Calculated properties

Calculations on hexagonal W2Li3N4 in P-6m2 with r2SCAN yield a calculated E_gap of 0.0 eV.
Calculations on CsKAs in R-3m (temperature: 300) with r²SCAN+rVV10 yield a κ_L,c(300 K) from DFT (r2SCAN) + phonon BTE of 0.56 W/(m K).
Calculations on La2(SeO3)3 in Pnma with r2SCAN yield a K_0 of 62 GPa.
With G0W0 from PBEsol, we obtain for cubic NiCoFe2 in Fm-3m an electron lifetime at 2 eV (G0W0 on PBEsol) of 2.0 fs, an inelastic mean free path λ for electrons at 2 eV from one-shot GW with a PBEsol starting point of 1.4 nm, an inelastic mean free path λ for electrons at 5 eV from one-shot GW with a PBEsol starting point of 1.1 nm, a G0W0/PBEsol hot-hole lifetime at 2 eV of 3.1 fs, an inelastic mean free path λ_h for holes at 2 eV from one-shot GW with a PBEsol starting point of 0.6 nm and a majority/minority spin ratio of the hot-electron mean free path at 2 eV from one-shot GW on top of PBEsol of 20.6.
Calculations on AuO in C2/c with Meep, on r²SCAN yield a wire-grid extinction ratio (ER) at λ = 193 nm of 19.5 dB and a transmission of the wire grid at 193 nm of 28 %.
With HSE06, we obtain for monoclinic SnZnCu2Te2Se2 in C2 a calculated minimum direct band gap of 0.60 eV and a calculated E_g^SOC of 0.46 eV.
With r²SCAN+rVV10, we obtain for orthorhombic PtGeS in Pca2_1 (temperature: 300) a maximum directional lattice thermal conductivity at room temperature from the Boltzmann transport equation with r2SCAN of 29.06 W/(m K), an average LTC at room temperature excluding isotope scattering, from r2SCAN Boltzmann transport calculations of 26.75 W/(m K), a fractional four-phonon contribution to the inverse lifetime of heat-carrying phonons at room temperature from Boltzmann transport theory at the r2SCAN level of 3.0 %, a phonon mean free path at 50% cumulative lattice thermal conductivity at room temperature (BTE, r2SCAN) of 154.3 nm, a κ_ph,a (300 K, r2SCAN BTE) of 26.08 W/(m K) and a r2SCAN lattice thermal conductivity κ_L in the b direction at room temperature from the phonon Boltzmann equation of 21.93 W/(m K).
Calculations on tetragonal AgInTe2 (silver indium telluride) in I-42d (temperature: 300) with Boltzmann equation in PET-MAD, on a structure that the potential relaxed and DFT didn't yield a wave-like tunneling fraction of κ_L at room temperature from the Boltzmann transport equation with a machine learning potential of 5.31 %, a relative contribution of four-phonon processes to the scattering of heat-carrying modes at room temperature, from the Boltzmann transport equation with a machine-learned potential of 32.5 %, a thermal-conductivity-weighted median phonon mean free path at room temperature from the BTE with a machine-learning interatomic potential of 109.7 nm, a BTE-calculated a-axis lattice thermal conductivity κ_L at room temperature using a machine learning potential (MLP) of 1.68 W/(m K), a lattice thermal conductivity along the b axis at room temperature from the Boltzmann transport equation with a machine-learning potential of 1.68 W/(m K) and a lattice thermal conductivity along [001] at room temperature obtained by solving the BTE with MLIP force constants of 1.80 W/(m K). Experiment gives AgInTe2 (I-42d) a thermal conductivity of 0.8 W/(m K) (chalcopyrite, polycrystal, total thermal conductivity) and a thermal conductivity of 1.55 W/(m K) (chalcopyrite).
With Boltzmann equation in the hybrid HSE06, we obtain for rhombohedral Al3Ga3SrBa3O12Te in R3 (temperature: 300) a mean phonon Γ/ω (HSE06, 300 K) of 3.7 % and a HSE06 BTE fraction of phonon thermal conductivity arising from intermode tunneling at room temperature of 28.96 %.
With r2SCAN, we obtain for trigonal Ge2Nb2N5 in P-3m1 (remark: the magnetic order is undecided) a total magnetic moment per atom of 0.1 μ_B/atom.
With HSE06, we obtain for monoclinic V2CdMg2O8 in P2_1/c a calculated minimum direct band gap of 4.32 eV.
With vdW-DF3-opt2, we obtain for orthorhombic Pd2Rb4PoSe2S in Pmm2 a total magnetic moment per atom of 0.0 μ_B/atom.
With r²SCAN+rVV10, we obtain for monoclinic AsS2 in P2_1 a modulus of rigidity of 12 GPa and a Young's modulus of 30 GPa.
With HSE06, we obtain for 2H-silicon carbide (temperature: 300) a phonon thermal conductivity in the direction of highest conductivity at room temperature from HSE06 Boltzmann transport calculations of 554.31 W/(m K), an average lattice thermal conductivity without isotope scattering at room temperature from the Boltzmann transport equation using HSE06 of 602.37 W/(m K), a four-phonon scattering fraction for heat-carrying phonons at room temperature (BTE, HSE06) of 1.2 %, a mean free path above which phonons carry half of the heat at room temperature (Boltzmann transport, HSE06) of 1121.2 nm, a HSE06 lattice thermal conductivity in the a direction at room temperature from the phonon BTE of 554.31 W/(m K) and a lattice contribution to the thermal conductivity along b at room temperature (Boltzmann transport, HSE06 hybrid functional) of 554.31 W/(m K). When SiC (6H, P63mc) is measured, the thermal conductivity is 4.9 W/(cm K), or 490 W/(m K) (single crystal, in the basal plane, 300 K, n-type, N impurity 1e17 per cm3, longitudinal heat flow).
With r²SCAN+D4, we obtain for a (0001)-oriented rhombohedral Pt3Te2 surface in R-3m a work function φ of 4.6 eV.
Calculations on the (201) surface of BaAg4Cd in Cmmm with PBEsol yield a work function φ of 3.3 eV.
With r2SCAN, we obtain for Ru4OsGa5Al5 in I4 a ΔE_f of -0.5 eV/atom.
With r²SCAN+U, we obtain for orthorhombic VSm2O5 in Pnma a ΔE_f of -3.4 eV/atom.
Calculations on tetragonal MnAgSe2 in I-42d with r2SCAN yield a mass per unit volume of 5.33 g/cc, an energy above the convex hull of competing phases of 66 meV atom⁻¹, a cohesive energy of 3.26 eV/atom and a N(E_F) of 0.41 per eV per atom.
With r2SCAN, we obtain for tetragonal Al2Co3Mn in P4/mmm a maximum magnetic moment on an individual atom of 3.17 Bohr magnetons, a saturation magnetization of 0.00 T, an unsigned degree of spin polarisation at E_F of 0.00 % and an energy advantage of parallel spin alignment over the best alternative arrangement of -5 meV per magnetic atom.
With r²SCAN+rVV10, we obtain for Rb4Cu7Se7 in C2221 a mass per unit volume of 4.06 g/cc, a cohesive energy of 3.38 eV/atom and a N(E_F) of 0.253 per eV per atom.
Calculations on orthorhombic WO (tungsten monoxide) in Cccm with r²SCAN+U yield a ΔE_f of -0.8 eV/atom.
Calculations on Cu3GaTe2I2 in P-4m2 with Meep, on r²SCAN with the gap of HSE06 yield a wire-grid extinction ratio (ER) at λ = 248 nm of 49.5 dB and a transmission of the wire grid at 248 nm of 40 %.
Calculations on AlAs in P42/mnm with r²SCAN+rVV10 yield a calculated E_gap of 1.8 eV. Experiment gives AlAs (F-43m) a band gap of 2.16 eV (approximate).
With r2SCAN, we obtain for Ti3O4F in Immm a volume per atom of 11 Å³/atom.
Calculations on monoclinic PbTeO4 (lead tellurate) in P2_1/c with r2SCAN yield a modulus of rigidity of 31 GPa and a Young's modulus of 81 GPa.
Calculations on TlNbI3Br3 in R3 with r²SCAN+rVV10 yield a modulus of rigidity of 5 GPa and a Young's modulus of 13 GPa.
Calculations on tetragonal CmVO4 in I4_1/amd with r²SCAN+U yield a volume per atom of 14 Å³/atom.
Calculations on TiNbO4 in C2/m with r²SCAN+U yield a K_0 of 234 GPa.
Calculations on trigonal ScCa2N2 in P-3m1 (spin-orbit: if heavy) with r2SCAN yield a ρ_ph(300 K) along the best-conducting direction (r2SCAN, SOC-corrected where applicable) of 4.13 uOhm cm, a resistivity anisotropy ρ_max/ρ_min (r2SCAN, with any spin-orbit correction) of 102.83, a r2SCAN Ziman electron-phonon resistivity at 77 K, SOC-corrected where applicable of 0.44 uOhm cm, a (1/ρ)(dρ/dT) of the phonon-limited resistivity at room temperature in r2SCAN with any SOC correction of 0.435 % per K, a Drude momentum relaxation time of electrons at room temperature in r2SCAN, with any spin-orbit coupling correction included of 122.4 fs and an unscreened plasma frequency (r2SCAN, spin-orbit corrected where applicable) of 2.55 eV.
With r²SCAN+rVV10, we obtain for tetragonal PbAc2Se in I4_1/amd a mass per unit volume of 8.49 g/cc, an energy above the convex hull of competing phases of -13 meV atom⁻¹, a cohesive energy of 4.86 eV/atom and a N(E_F) of 0.16 per eV per atom.
With r²SCAN+rVV10, we obtain for Y4Sb3Te5 in P-4m2 a modulus of rigidity of 37 GPa and a Young's modulus of 94 GPa.